compound  symmetry  functional  remark  bulk modulus B0 [GPa]
SnGaCo2  #123  SevenNet-l3i5 (machine-learned potential)  doubtful: it relaxed to a cell whose proportions differ from the given one's by over 8%  135
ScInGaN3  C2/c  DFT (PBE)  -  181